{"formula": "a-HfO₂ slab with 6.7 surface OH per nm²", "case": "reaction CF3C2H4SH → C3H4F3S* + H* (by S-H scission), lateral cell area 1.19 nm², under 10 Pa of gas", "xc": "transition-state theory on r2SCAN+rVV10", "remark": "this method missed its lab check on sticking probabilities; one patch of a glass that a learned potential made; the product can fall back, so it assumes a further step that takes 1 s; the product is barely a minimum; with estimated vibrations", "log10 of the net rate per site in s⁻¹ at 150 °C, ignoring competing reactions": -1.3, "log10 of the net rate per site in s⁻¹ at 250 °C, ignoring competing reactions": -3.8, "log10 of the net rate per site in s⁻¹ at 350 °C, ignoring competing reactions": -5.4, "log10 of the net rate per site in s⁻¹ at 450 °C, ignoring competing reactions": -6.6}
{"formula": "clean (100)-oriented TiN surface", "case": "reaction HfCl4 → HfCl3* + Cl* at a full inhibitor layer of bis(dimethylamino)dimethylsilane (bound by SiMe2(NMe2)2 → SiC4H12N* + C2H6N*; 1.1 per nm²), lateral cell area 1.78 nm², under 10 Pa of gas", "xc": "transition-state theory on r2SCAN+rVV10", "remark": "not checked against measurements; includes a rearrangement of the surface; its electronic state is in doubt; other bonds change too; the product can fall back, so it assumes a further step that takes 1 s; with estimated vibrations", "log10 of the net rate per site in s⁻¹ at 150 °C, ignoring competing reactions": -4.3, "log10 of the net rate per site in s⁻¹ at 250 °C, ignoring competing reactions": -3.3, "log10 of the net rate per site in s⁻¹ at 350 °C, ignoring competing reactions": -2.6}
{"formula": "Ru (0001), bare", "case": "reaction HfCl4 → HfCl3* + Cl* at a full inhibitor layer of butanoic acid (bound by nPrCOOH → C4H7O2* + ½ H2; 6.3 per nm²), lateral cell area 1.57 nm², under 10 Pa of gas", "xc": "transition-state theory on optB88-vdW//r2SCAN+rVV10", "remark": "not checked against measurements; from a constrained structure, not a true saddle; the final products' energy is unknown; the inhibitors move aside, over an unknown barrier; with estimated vibrations", "log10 of the net rate per site in s⁻¹ at 150 °C, ignoring competing reactions": -35.9, "log10 of the net rate per site in s⁻¹ at 250 °C, ignoring competing reactions": -29.1, "log10 of the net rate per site in s⁻¹ at 350 °C, ignoring competing reactions": -24.5}
{"formula": "methylated a-SiO₂ representing SiOCH, with surface densities of 2.8 nm⁻² for Si-CH₃ and 1.4 nm⁻² for OH", "case": "reaction O-H* + AlHMe2 → O-AlMe2* + H2 (AlHMe2 = hydridodimethylaluminium), lateral cell area 1.45 nm², under 10 Pa of gas", "xc": "transition-state theory on rev-vdW-DF2//r2SCAN+rVV10", "remark": "this method missed its lab check on sticking probabilities; one patch of a glass that a learned potential made; the slab may have a lower form", "log10 of the net rate per site in s⁻¹ at 150 °C, ignoring competing reactions": 4.5, "log10 of the net rate per site in s⁻¹ at 250 °C, ignoring competing reactions": 4.4, "log10 of the net rate per site in s⁻¹ at 350 °C, ignoring competing reactions": 4.2, "log10 of the net rate per site in s⁻¹ at 450 °C, ignoring competing reactions": 3.7}
{"formula": "Pt (111), bare", "case": "reaction HfCpCl3 → Hf(C5H5)Cl2* + Cl* (HfCpCl3 = trichloro(cyclopentadienyl)hafnium), lateral cell area 1.07 nm², under 10 Pa of gas", "xc": "transition-state theory on r2SCAN+rVV10", "remark": "this method missed its lab check on sticking probabilities; its electronic state is in doubt; the product can fall back, so it assumes a further step that takes 1 s", "log10 of the net rate per site in s⁻¹ at 150 °C, ignoring competing reactions": 2.2, "log10 of the net rate per site in s⁻¹ at 250 °C, ignoring competing reactions": 1.9, "log10 of the net rate per site in s⁻¹ at 350 °C, ignoring competing reactions": 1.7, "log10 of the net rate per site in s⁻¹ at 450 °C, ignoring competing reactions": 0.2}
{"formula": "amorphous Si₃N₄, surface groups: 4.3 NH₂/nm² + 4.3 NH/nm²", "case": "reaction N-H* + WOCl4 → N-WCl4(OH)*, lateral cell area 1.16 nm², under 10 Pa of gas", "xc": "transition-state theory on ωB97M-V//r2SCAN+rVV10", "remark": "r2SCAN+rVV10 missed its lab check on sticking probabilities; includes a surface proton's move; its edge-sharing tetrahedra may be unusually reactive; one patch of a glass that a learned potential made; other bonds change too; the product can fall back, so it assumes a further step that takes 1 s; the slab has a lower form", "log10 of the net rate per site in s⁻¹ at 150 °C, ignoring competing reactions": -4.9, "log10 of the net rate per site in s⁻¹ at 250 °C, ignoring competing reactions": -3.9, "log10 of the net rate per site in s⁻¹ at 350 °C, ignoring competing reactions": -3.2, "log10 of the net rate per site in s⁻¹ at 450 °C, ignoring competing reactions": -3.7}
{"formula": "W (110), bare", "case": "reaction [C2H3O2]* + HfCp(NMe2)3 → NMe2* + [C2H3O2]Hf(C5H5)(NMe2)2* (HfCp(NMe2)3 = (cyclopentadienyl)tris(dimethylamido)hafnium) at a full inhibitor layer of acetic acid (bound by AcOH → C2H3O2* + ½ H2; 7.4 per nm²), lateral cell area 1.48 nm², under 10 Pa of gas", "xc": "transition-state theory on optB88-vdW//r2SCAN+rVV10", "remark": "not checked against measurements; from a constrained structure, not a true saddle; the final products' energy is unknown; with estimated vibrations", "log10 of the net rate per site in s⁻¹ at 150 °C, ignoring competing reactions": -95.5, "log10 of the net rate per site in s⁻¹ at 250 °C, ignoring competing reactions": -78.6, "log10 of the net rate per site in s⁻¹ at 350 °C, ignoring competing reactions": -67.1}
{"formula": "Mo (110), bare", "case": "reaction Hf(NEtMe)4 → Hf(NEtMe)3* + NEtMe* (Hf(NEtMe)4 = tetrakis(ethylmethylamido)hafnium), lateral cell area 1.12 nm², under 10 Pa of gas", "xc": "transition-state theory on r2SCAN+rVV10", "remark": "this method missed its lab check on sticking probabilities; an unconfirmed saddle; crowded by its periodic images; the product can fall back, so it assumes a further step that takes 1 s; with estimated vibrations", "log10 of the net rate per site in s⁻¹ at 150 °C, ignoring competing reactions": -0.6, "log10 of the net rate per site in s⁻¹ at 250 °C, ignoring competing reactions": -0.6, "log10 of the net rate per site in s⁻¹ at 350 °C, ignoring competing reactions": -0.6, "log10 of the net rate per site in s⁻¹ at 450 °C, ignoring competing reactions": -0.6}
{"formula": "a-Al₂O₃ slab with 7.2 surface OH per nm²", "case": "reaction O-H* + AlMe2(OiPr) → O-AlMe2* + iPrOH (AlMe2(OiPr) = isopropoxodimethylaluminium), lateral cell area 1.11 nm², under 10 Pa of gas", "xc": "transition-state theory on optB88-vdW//r2SCAN+rVV10", "remark": "r2SCAN+rVV10 missed its lab check on sticking probabilities; an unconfirmed saddle; includes a surface proton's move; one patch of a glass that a learned potential made; the slab has a lower form; with estimated vibrations", "log10 of the net rate per site in s⁻¹ at 150 °C, ignoring competing reactions": 4.4, "log10 of the net rate per site in s⁻¹ at 250 °C, ignoring competing reactions": 4.3, "log10 of the net rate per site in s⁻¹ at 350 °C, ignoring competing reactions": 4.3, "log10 of the net rate per site in s⁻¹ at 450 °C, ignoring competing reactions": 4.3}
{"formula": "Cu (111), bare", "case": "reaction RuO4 → RuO3* + O* at a full inhibitor layer of butylamine (bound by BuNH2 → C4H10N* + ½ H2; 6.1 per nm²), less one molecule per cell,, lateral cell area 1.48 nm², under 10 Pa of gas", "xc": "transition-state theory on optB88-vdW//r2SCAN+rVV10", "remark": "not checked against measurements; from a constrained structure, not a true saddle; the product can fall back, so it assumes a further step that takes 1 s; with estimated vibrations", "log10 of the net rate per site in s⁻¹ at 150 °C, ignoring competing reactions": -8.9, "log10 of the net rate per site in s⁻¹ at 250 °C, ignoring competing reactions": -7.0, "log10 of the net rate per site in s⁻¹ at 350 °C, ignoring competing reactions": -5.8}
{"formula": "OH-covered Cu₂O(100) (5.6 bridging OH per nm²), a model for native Cu oxide", "case": "reaction O-[C4H12NSi]* + Ru(EtCp)2 → O-Ru(EtCp)* + [C4H12NSi]EtCp (Ru(EtCp)2 = bis(ethylcyclopentadienyl)ruthenium) at a full inhibitor layer of bis(dimethylamino)dimethylsilane (bound by SiMe2(NMe2)2 + H* → SiC4H12N* + C2H7N; 1.4 per nm²), less one molecule per cell,, lateral cell area 1.43 nm², under 10 Pa of gas", "xc": "transition-state theory on optB88-vdW//r2SCAN+rVV10", "remark": "not checked against measurements; from a constrained structure, not a true saddle; the final products' energy is unknown; with estimated vibrations", "log10 of the net rate per site in s⁻¹ at 150 °C, ignoring competing reactions": -42.1, "log10 of the net rate per site in s⁻¹ at 250 °C, ignoring competing reactions": -32.8, "log10 of the net rate per site in s⁻¹ at 350 °C, ignoring competing reactions": -27.6}
{"formula": "amorphous TiO2 with 4.1 OH per nm²", "case": "reaction [C5H7O2]* + Ru(tmm)(CO)3 → [C5H7O2]Ru(tmm)(CO)2* + CO (Ru(tmm)(CO)3 = tricarbonyl(trimethylenemethane)ruthenium) at a full inhibitor layer of acetylacetone (enol) (bound by Hacac + OH* → C5H7O2* + H2O; 2.0 per nm²), less one molecule per cell,, 1.46 nm² cell, gas at 10 Pa", "xc": "transition-state theory on rev-vdW-DF2//r2SCAN+rVV10", "remark": "not checked against measurements; an unconfirmed saddle; one patch of a glass that a learned potential made; with estimated vibrations", "log10 of the net rate per site in s⁻¹ at 150 °C, ignoring competing reactions": -18.1, "log10 of the net rate per site in s⁻¹ at 250 °C, ignoring competing reactions": -14.8, "log10 of the net rate per site in s⁻¹ at 350 °C, ignoring competing reactions": -12.6}